Computed values

Formula & Symmetry & System & Functional & Remark & Ω$_{rel}$ at q = 0 [Å^3] \\
\hline
monoclinic ZrO$_2$ & #14 & complex formed by fluorine substituting for oxygen and niobium substituting for zirconium, global-minimum configuration found for each charge state & DD-r²SCAN & not checked against measurements & 2.4 \\